crystal & symmetry & method & result \\
\hline
Ti$_2$Ni$_3$Cu$_3$ & R32 & a learned potential, quasi-harmonic to first order, on a structure that the potential relaxed and DFT didn't & mean linear thermal expansion at 300 K by a learned potential 11.0 10⁻⁶/K; mean Grüneisen parameter at 300 K by a learned potential 1.70; thermal pressure coefficient at 300 K by a learned potential 5.25 MPa/K; thermal expansion along a at 300 K by a learned potential 6.2 10⁻⁶/K; thermal expansion along b at 300 K by a learned potential 6.2 10⁻⁶/K; thermal expansion along c at 300 K by a learned potential 20.6 10⁻⁶/K \\
TiIr3Al2 & P4/mmm & a learned potential, quasi-harmonic to first order, on a structure that the potential relaxed and DFT didn't & mean linear thermal expansion at 300 K by a learned potential 7.1 10⁻⁶/K; mean linear thermal expansion from 300 to 1000 K by a learned potential 7.7 10⁻⁶/K; mean Grüneisen parameter at 300 K by a learned potential 1.91; thermal pressure coefficient at 300 K by a learned potential 5.16 MPa/K; thermal expansion along a at 300 K by a learned potential 7.8 10⁻⁶/K; thermal expansion along b at 300 K by a learned potential 7.8 10⁻⁶/K \\
Cu$_2$SiS$_3$ & Cc & a learned potential, quasi-harmonic to first order, on a structure that the potential relaxed and DFT didn't & mean linear thermal expansion at 300 K by a learned potential 10.3 10⁻⁶/K; mean linear thermal expansion from 300 to 1000 K by a learned potential 11.4 10⁻⁶/K; mean Grüneisen parameter at 300 K by a learned potential 1.269; thermal pressure coefficient at 300 K by a learned potential 2.59 MPa/K \\
MnNi3 & Pm-3m & a learned potential, quasi-harmonic to first order, on a structure that the potential relaxed and DFT didn't & mean linear thermal expansion at 300 K by a learned potential 12.0 10⁻⁶/K; mean linear thermal expansion from 300 to 1000 K by a learned potential 12.8 10⁻⁶/K; mean Grüneisen parameter at 300 K by a learned potential 1.76; thermal pressure coefficient at 300 K by a learned potential 5.92 MPa/K; thermal expansion along a at 300 K by a learned potential 12.0 10⁻⁶/K; thermal expansion along b at 300 K by a learned potential 12.0 10⁻⁶/K \\
ScZrRu$_2$ & Fm$\bar{3}$m & a learned potential, quasi-harmonic to first order, on a structure that the potential relaxed and DFT didn't & mean linear thermal expansion at 300 K by a learned potential 7.1 10⁻⁶/K; mean linear thermal expansion from 300 to 1000 K by a learned potential 7.5 10⁻⁶/K; mean Grüneisen parameter at 300 K by a learned potential 1.62; thermal pressure coefficient at 300 K by a learned potential 3.75 MPa/K; thermal expansion along a at 300 K by a learned potential 7.1 10⁻⁶/K; thermal expansion along b at 300 K by a learned potential 7.1 10⁻⁶/K \\
PtAu7 & Fm-3m & a learned potential, quasi-harmonic to first order, on a structure that the potential relaxed and DFT didn't & mean linear thermal expansion at 300 K by a learned potential 12.0 10⁻⁶/K; mean linear thermal expansion from 300 to 1000 K by a learned potential 12.2 10⁻⁶/K; mean Grüneisen parameter at 300 K by a learned potential 2.78; thermal pressure coefficient at 300 K by a learned potential 6.81 MPa/K; thermal expansion along a at 300 K by a learned potential 12.0 10⁻⁶/K; thermal expansion along b at 300 K by a learned potential 12.0 10⁻⁶/K \\
LaAl$_2$Si$_2$ & P$\bar{3}$m1 & a learned potential, quasi-harmonic to first order, on a structure that the potential relaxed and DFT didn't & mean linear thermal expansion at 300 K by a learned potential 9.4 10⁻⁶/K; mean linear thermal expansion from 300 to 1000 K by a learned potential 10.3 10⁻⁶/K; mean Grüneisen parameter at 300 K by a learned potential 1.32; thermal pressure coefficient at 300 K by a learned potential 2.26 MPa/K; thermal expansion along a at 300 K by a learned potential 9.9 10⁻⁶/K; thermal expansion along b at 300 K by a learned potential 9.9 10⁻⁶/K \\
Cu$_2$NiO$_3$ & Pmmn & a learned potential, quasi-harmonic to first order, on a structure that the potential relaxed and DFT didn't & mean linear thermal expansion at 300 K by a learned potential 9.3 10⁻⁶/K; mean linear thermal expansion from 300 to 1000 K by a learned potential 10.5 10⁻⁶/K; mean Grüneisen parameter at 300 K by a learned potential 0.96; thermal pressure coefficient at 300 K by a learned potential 3.28 MPa/K; thermal expansion along a at 300 K by a learned potential 4.9 10⁻⁶/K; thermal expansion along b at 300 K by a learned potential 9.6 10⁻⁶/K \\